{"formula": "amorphous In-Ga-Zn oxide (In:Ga:Zn = 1:3:2)", "case": "In atom (neighbours O at 2.11, 2.12, 2.18, 2.19, 2.29 and 2.44 Å; nearest metal Ga at 2.97 Å; 2.44 Å from the defect) at an O vacancy (charge +1; the missing O was bonded to 1 In and 3 Ga; nearest metals Ga at 1.6 Å, Ga at 1.8 Å, Ga at 2.3 Å, In at 2.4 Å and Ga at 3.2 Å)", "xc": "DFT-r2SCAN", "remark": "a learned potential made the glass; this form is never the stable one in HSE06", "spin-up minus spin-down s-electron count in the atomic PAW sphere [electrons]": -0.002, "spin-up minus spin-down p occupancy of the atom's PAW sphere [electrons]": -0.002, "atomic d spin population ρd within the PAW radius [electrons]": 0.000}